Task: estimate the TASK result for interstitial H near the interface of amorphous Al2O3 on monolayer WSe2 (3.3 Å into the amorphous Al2O3 from interface 2, bonded to 1 O at charge +1, bonded to 2 Al at charge -1) (remark: one site in one model; includes a wider rearrangement of the stack; the same calculation in HSE06 missed its lab check).
Answer: ε(+1/-1) − E_VBM (monolayer WSe2) 1.00 eV

Task: estimate the HSE06+D3(BJ) result for an O vacancy near the interface between amorphous HfO2 and monolayer WSe2, HfO2 on top (z = 4.6 Å into a-HfO2 (z = 0 at interface 1), bonding neighbors: 4 Hf) (remark: one site in one model; one charge is only metastable; a lower structure may be missing; this method missed its lab check).
Answer: ε(+2/+1) − E_VBM (monolayer WSe2) 1.91 eV, (+2/+1) transition level below the conduction band minimum of monolayer WSe2 -0.16 eV, thermodynamic charge-state transition energy (+2/+1) measured from the valence band top of amorphous HfO2 4.25 eV and EC − Et (+2/+1, a-HfO2) 1.30 eV